First-principles data

When hexagonal CsF₃Ni is calculated with HSE06, the theoretical minimum direct band gap is 6.18 eV.

When O₂Si (space group Cmc2₁) is calculated with r2SCAN+rVV10, the magnetic moment is 0.00 μ_B/atom.

When Mo₃O₅ (space group P-1) is calculated with r2SCAN+U, the average volume per atom is 11.9 Å³ per atom.

When Pt2TcO6 (space group P-31m) is calculated with r2SCAN, the theoretical band gap Eg is 0.77 eV.

We ran r2SCAN on Nd2PdPb (space group C2/c) and found that its ρ is 8.79 g/cm^3, its energy above the convex hull of competing phases is 23 meV per atom and its Fermi-level density of states is 0.40 per eV per atom.

We ran r2SCAN on Fe₂Lu₃Si₃ (space group Cmcm) and found that its largest local moment is 2.04 μ_B, its saturation magnetic polarisation Js is 0.00 T, its absolute DOS spin polarization at EF is 0.00 % and its energy advantage of parallel spin alignment over the best alternative arrangement is -93 meV per magnetic atom.

When In₂NiO₅ (space group P2₁/c) is calculated with r2SCAN+U, the theoretical band gap Eg is 0.16 eV.

We ran r2SCAN on CrSe (space group P4/nmm) and found that its magnetic moment is 0.00 μ_B/atom.